{"formula": "tetragonal YRbS4", "sg": "P4/nbm", "xc": "DFT-r2SCAN", "pressure derivative of the band gap [meV/GPa]": -9.1, "calculated volume deformation potential of the band gap aV [eV]": 0.40, "calculated change in the smallest direct energy gap per unit volumetric strain [eV]": 1.03, "K [GPa]": 43.6}
{"formula": "hexagonal SrSb", "sg": "P63/mmc", "xc": "r²SCAN+rVV10", "heat of formation [eV atom⁻¹]": -1.1}
{"formula": "tetragonal ZnNi12Sb3", "sg": "P4/mmm", "xc": "DFT-r2SCAN", "total magnetic moment per atom [μ_B/atom]": 0.1}
{"formula": "tetragonal Ba2H2BrCl", "sg": "P4mm", "xc": "DFT-HSE06", "calculated minimum vertical gap between the valence and conduction bands [eV]": 4.36, "calculated band gap including spin-orbit coupling [eV]": 4.35}
{"formula": "CeNiIn", "sg": "P-62m", "xc": "DFT-r2SCAN", "mean atoms-in-molecules (AIM) charge on Ce [e]": 1.29, "mean atoms-in-molecules (AIM) charge on Ni [e]": -0.96, "mean atoms-in-molecules (AIM) charge on In [e]": -0.33}
{"formula": "triclinic ordered Ge0.4375Si0.5625", "sg": "P1", "xc": "DFT-r2SCAN", "electron band mass [m₀]": 0.32}
{"formula": "hexagonal In3PtPd2Sc3", "sg": "P-62m", "xc": "DFT-r2SCAN", "nearest-neighbour Pt–In distance [Å]": 2.73, "nearest-neighbour Pd–In distance [Å]": 2.78, "nearest-neighbour Sc–Pd distance [Å]": 2.92}
{"formula": "tetragonal Rh2MnMo", "sg": "I4/mmm", "xc": "DFT-r2SCAN", "worst-axis resistivity scaling figure of merit ρ0 × λ [×10⁻¹⁶ Ω m²]": 12.8}
{"formula": "V3W(PO4)6", "sg": "P1", "xc": "r²SCAN+U", "magnetisation μ0M [T]": 0.079}
{"formula": "tetragonal Al2CuPd3", "sg": "P4/mmm", "xc": "DFT-r2SCAN", "heat of formation [eV atom⁻¹]": -0.7}
{"formula": "orthorhombic IrCr5", "sg": "Cmmm", "xc": "DFT-r2SCAN", "average QTAIM atomic volume of Cr [Å^3]": 12.0, "average QTAIM atomic volume of Ir [Å^3]": 20.2}
{"formula": "hexagonal SrP", "sg": "P-62m", "xc": "r²SCAN+rVV10", "mean atoms-in-molecules (AIM) charge on Sr [e]": 1.41, "mean atoms-in-molecules (AIM) charge on P [e]": -1.41}
{"formula": "triclinic PuIn2CsCl6", "sg": "P1", "xc": "r²SCAN+rVV10", "magnetisation μ0M [T]": 0.18}
{"formula": "C10H14N2O2S", "sg": "P-1", "xc": "r²SCAN+rVV10", "stiffness matrix element C44 [GPa]": 4.5, "stiffness matrix element C55 [GPa]": 3.4, "stiffness matrix element C66 [GPa]": 3.0, "stiffness matrix element C14 [GPa]": -0.9, "stiffness matrix element C15 [GPa]": -2.0, "stiffness matrix element C16 [GPa]": 0.3}
{"formula": "rhombohedral SnInNi2O6", "sg": "R3", "xc": "r²SCAN+U", "mean atoms-in-molecules (AIM) charge on Ni [e]": 1.39, "mean atoms-in-molecules (AIM) charge on In [e]": 1.98, "mean atoms-in-molecules (AIM) charge on Sn [e]": 2.53, "mean atoms-in-molecules (AIM) charge on O [e]": -1.22}
{"formula": "monoclinic PbUSiO6·H2O", "sg": "P21/c", "experiment": "refractive index 1.91 (kasolite, at 589 nm)", "xc": "r²SCAN shifted to the HSE06 gap", "n (E ∥ b, λ = 589 nm)": 1.93, "refractive index (589 nm, nearly ⊥ ab plane)": 1.94, "principal refractive index at 589 nm (5° from a)": 2.02}
{"formula": "CuAuGa2Te4", "sg": "I-42m", "xc": "DFT-HSE06", "calculated band-gap energy [eV]": 0.4}
{"formula": "monoclinic PdBiCa2O6", "sg": "P21/c", "xc": "DFT-r2SCAN", "principal EFG component Vzz at the Ca site [×10²¹ V/m²]": -2.74, "η of the EFG at Ca": 0.48, "absolute value of the nuclear quadrupole coupling constant of calcium [MHz]": 2.71, "highest Ca NQR frequency [MHz]": 0.566, "principal EFG component Vzz at the Bi site [×10²¹ V/m²]": -5.92, "η of the EFG at Bi": 0.54}
{"formula": "monoclinic ZnCuP", "sg": "C2", "xc": "DFT-r2SCAN", "nearest-neighbour Cu–P distance [Å]": 2.31, "nearest-neighbour Zn–P distance [Å]": 2.35}
{"formula": "cubic InMgY2", "sg": "Fm-3m", "xc": "DFT-r2SCAN", "real part of the dielectric function at 633 nm": 1.2, "imaginary part of the dielectric constant at a wavelength of 633 nm": 25}
{"formula": "orthorhombic GaZnBa3", "sg": "Cmcm", "xc": "r²SCAN+rVV10", "nearest-neighbour Ba–Ga distance [Å]": 3.41, "nearest-neighbour Ba–Zn distance [Å]": 3.42}
{"formula": "monoclinic Bi2AgGeTe4", "sg": "P2/m", "xc": "r²SCAN+rVV10", "D(EF) [per eV per atom]": 0.56}
{"formula": "monoclinic C12H22ClNO4", "sg": "P21", "xc": "r²SCAN+rVV10", "2p-projected electron count per N site in the occupied bands": 3.4, "centroid of the occupied N 2p PDOS (E_VBM = 0) [eV]": -7.03, "3p-projected electron count per Cl site in the occupied bands": 5.7, "centroid of the occupied Cl 3p PDOS (E_VBM = 0) [eV]": -0.89}
{"formula": "Cs9AlO4", "sg": "I4/mcm", "xc": "r²SCAN+rVV10", "volume [Å³/atom]": 53}